Calculated properties

formula & case & functional & remark & ⁹¹Zr anisotropic hyperfine coupling constant b (A∥ = a + 2b) [MHz] \\
\hline
monoclinic zirconium oxide & Cl$_\text{O}$-Ga$_\text{Zr}$ pair, charge -1, spin 1/2, on the O site with 3 Zr at a mean 2.09 Å, about C1 symmetry, nucleus: Zr with 7 O at 2.07 to 2.27 Å, 3.18 Å from the atom with the most spin & r²SCAN on HSE06 geometries & hardly checked against measurements for such a metal; this charge is never the stable one; the orbital term is left out, and may be large; the isotropic part lacks core polarization; in a test radical the isotropic part was over 25% off the all-electron value & -6.36 \\